First-principles data

Q: What does r2SCAN give for monoclinic Al2Ga2SiO8 (space group C2/m)?
A: The effective mass of electrons is 0.40 m_0.

Q: What does PBEsol give for orthorhombic Ba4SSe3 (space group Cmmm) (remark: doubtful)?
A: The effective mass of electrons is 0.40 m_0.

Q: What does LAK give for tetragonal Sr2TiPtO6 (space group I4/m) (remark: doubtful)?
A: The effective mass of electrons is 0.39 m_0.

Task: estimate the r2SCAN result for BaRaSe2 (space group Pmmn) (2 + 2 superlattice) (remark: doubtful).
Answer: effective mass of electrons 0.43 m_0

Task: estimate the HLE16 result for trigonal SrBeAsH (space group P3m1).
Answer: effective mass of electrons 0.64 m_0

Task: estimate the PBEsol result for monoclinic Mg2Bi2S4BrCl (space group Cm).
Answer: effective mass of electrons 0.41 m_0

Task: estimate the WC result for tetragonal ZnInGaSe4 (space group I-4).
Answer: effective mass of electrons 0.10 m_0

Task: estimate the rev-vdW-DF2 result for trigonal LaAg2InO4 (space group P-3m1).
Answer: effective mass of electrons 0.36 m_0

Task: estimate the r2SCAN+SOC result for Zn3Pb3Se5Te (space group P3m1).
Answer: effective mass of electrons 0.61 m_0

Task: estimate the SCAN result for InGaI6 (space group C2).
Answer: effective mass of electrons 0.92 m_0

Q: What does WC give for SrTiN2 (space group I-42d)?
A: The effective mass of electrons is 1.27 m_0.

Q: What does PBEsol give for K2SiF2Cl4 (space group C2/m)?
A: The effective mass of electrons is 0.62 m_0.

Task: estimate the WC result for orthorhombic ScAlTa2O8 (space group Cmmm).
Answer: effective mass of electrons 1.02 m_0

Task: estimate the PBEsol result for Sr9PN5 (space group Cm).
Answer: effective mass of electrons 0.24 m_0

Q: What does PBEsol give for cubic RbBaAs (space group F-43m)?
A: The effective mass of electrons is 0.23 m_0.

Q: What does r2SCAN+D4 give for Zn6S5Te (space group Cm)?
A: The effective mass of electrons is 0.19 m_0.

Task: estimate the TM result for orthorhombic Al3In2As5 (space group Imm2).
Answer: effective mass of electrons 0.10 m_0

Task: estimate the HSE06 result for monoclinic Li2MgSnSe4 (space group P2/m).
Answer: effective mass of electrons 0.42 m_0

Q: What does PBEsol give for TaRhGe (space group F-43m)?
A: The effective mass of electrons is 0.25 m_0.

Q: What does LDA give for rhombohedral GaAl5N5Sb (space group R3)?
A: The effective mass of electrons is 0.21 m_0.

Q: What does r2SCAN give for tetragonal ScSeF (space group P4/nmm)?
A: The effective mass of electrons is 0.52 m_0.

Q: What does r2SCAN give for Cs3SO4H (space group P-43m)?
A: The effective mass of electrons is 0.54 m_0.

Q: What does r2SCAN give for rhombohedral NaBaCaAgBr6 (space group R3)?
A: The effective mass of electrons is 0.40 m_0.

Task: estimate the r2SCAN+rVV10 result for triclinic LiCuGa2Se3S (space group P1).
Answer: effective mass of electrons 0.18 m_0